First-principles data

According to r²SCAN+rVV10, a shorted capacitor of wurtzite Al0.67Sc0.33N (0001) between Ir-ended IrAl(001) electrodes (8 cation planes thick, ordered alloy with zigzag chains of the rarer cation, CsCl-type IrAl strained to fit the film, abrupt single-domain model, polarized from bottom to top, with one N moved from the film's outermost layer into the electrode at the top interface, one per 83 Å², neutral cell, planes counted from the interface that the polarization points away from) (remark: not checked against measurements; the electrode is strained by up to 5.7%) has a mean cation Bader charge in cation plane 1 of 2.21 e, a mean cation Bader charge in cation plane 2 of 2.23 e, a mean cation Bader charge in cation plane 3 of 2.23 e, a mean cation Bader charge in cation plane 4 of 2.23 e, a mean cation Bader charge in cation plane 5 of 2.23 e and a mean cation Bader charge in cation plane 6 of 2.22 e.